Computed values

## bare W(110), reaction HfCl4 → HfCl3* + Cl* at a full inhibitor layer of trimethoxy(phenyl)silane (bound by SiPh(OMe)3 → SiC9H13O3* + ½ H2; 1.3 per nm²), 1.48 nm² cell, gas at 10 Pa
transition-state theory on rev-vdW-DF2//r²SCAN+rVV10 results
remark: not checked against measurements; with estimated vibrations
log10(net TOF / s⁻¹) at 150 °C, without competing reactions: 4.2
log10(net TOF / s⁻¹) at 250 °C, without competing reactions: 4.1
log10(net TOF / s⁻¹) at 350 °C, without competing reactions: 2.9

## vacuum-separated ZrO2 (111) slab containing 5 cation planes and constructed from the non-centrosymmetric orthorhombic structure (space group Pca2_1), P ∥ c, 2 H2O(ads) per face, 46 Å² cell
one-shot HSE06 on r²SCAN+rVV10 orbitals and geometries results
remark: not checked against measurements; it may have no barrier to the lower form; sensitive to the arrangement of H; only metastable; the k-mesh can miss a band edge
ionisation energy EI on the P+ side: 6.67 eV
E_vac − E_VBM at the negative polar surface: 7.95 eV
electron affinity (positive polarization face): 1.96 eV
EA of the negatively polarized surface: 3.24 eV
calculated energy gap (counting any surface states): 4.71 eV

## gas-phase dissociation MnMe(CO)4 → Mn(CO)4 + CH3
PBE0-D3(BJ)//ωB97X-D3(BJ) results
remark: not checked against measurements; a ground state's spin is unsure
bond dissociation energy D_0: 2.05 eV

## formation of the H2O⁺/AlH2⁻ ion pair in electron collisions with free AlH2(OH2) molecules
r²SCAN-D4//ωB97X-D3(BJ) results
remark: not checked against measurements
Eth (thermochemical, 0 K): 12.09 eV

## bare Ru(0001), C atom (bonded to 3 H and N; one of 2 alike) of intact adsorbed HNMe2, coverage 0.99 per nm²
PBEsol ΔSCF on r²SCAN+rVV10 geometries results
remark: not checked against measurements
core-level C 1s binding-energy shift (relative to C bonded to 3 H and N in gaseous HNMe2, after adding the adsorbate-free surface's work function): -0.80 eV

## TaSi2 in P6222, free-standing 0.48 nm diameter [2-1-10] nanowire, 6 atoms per repeat, as Ta2Si4
r2SCAN results
remark: this method missed its lab check on elements' work functions; partly reconstructed from the ideal cut; counted from a Fermi level inside its gap
Φ: 4.34 eV

## CuAl2 in I4/mcm, Cr atom occupying a Cu lattice site
PBEsol results
remark: it's magnetic in only some functionals
m_loc(Cr defect), sign relative to the total moment of the cell: 1.60 μB

## Cu in Fm-3m, substitutional Nb dopant
PBEsol + defect scattering theory results
residual resistivity per atomic percent in the dilute limit: 16.6 μΩ cm per at.%

## SiClOCH(CH2N(CH3)2)(CH3) adsorbed on the mixed Ni/Si-terminated NiSi(111) surface
rev-vdW-DF2 results
shortest N–Si bond length between adsorbate and surface: 2.07 Å
d_min(Si_ads-Si_surf): 2.40 Å
maximum C–C bond distance in the adsorbate: 1.54 Å
d_max(C-N) within the adsorbate: 1.51 Å
d_C–O of the adsorbed species: 1.43 Å
d_O–Si of the adsorbed species: 1.66 Å

## the reaction CH3NC(CH3)(O)NCH3* → CH3NC(CH3)O* + CH3N* on Ir(111)
harmonic transition-state theory on r²SCAN+rVV10//rev-vdW-DF2 results
remark: the same calculation in rev-vdW-DF2 missed its lab check on barriers
200 °C forward rate constant, log10(k/s⁻¹): 10.0
300 °C forward rate constant, log10(k/s⁻¹): 10.6
400 °C forward rate constant, log10(k/s⁻¹): 11.0
lg(k_rev/s⁻¹) at 300 °C, site-normalised, unit coverages: -6.3

## hydroxylated α-Al2O3(0001) with a bridging OH density of 15.3 nm⁻², band of the antisymmetric deformation of CH3 bonded to Si (mixed with the antisymmetric deformation of CH3 bonded to N; 4 modes per cell) at the reacting site after the step O-H* + SiMe2(NMe2)2 → O-SiMe2(NMe2)* + HNMe2, simulation cell of 1.4 nm²
r²SCAN+rVV10 results
remark: such values missed their lab check in r2SCAN+rVV10; the product may have lower forms
intensity-weighted harmonic frequency ΣI_iω_i/ΣI_i: 1469 cm⁻¹
harmonic frequency with H replaced by D: 1060 cm⁻¹

## breaking of the Si–O bond by aqueous HF plus H3O⁺ in a Si(NH2)3-OSiH3 cluster representing silicon oxynitride, 3 more waters included explicitly, 1 mol dm⁻³ etchant with its components already associated, proceeds associatively
LC-ωPBE-D3(BJ)/SMD//B3LYP-D4 results
remark: this method missed its lab check; probably overstates the barrier, as another protonated group would leave first
Gibbs free energy barrier at 25 °C (largest rise from the reactants or any preceding minimum, including off-path minima): 104.1 kJ mol⁻¹
log10 of the per-bond transition state theory rate in s⁻¹ at 25 °C with 1 M preformed etchant complex: -5.4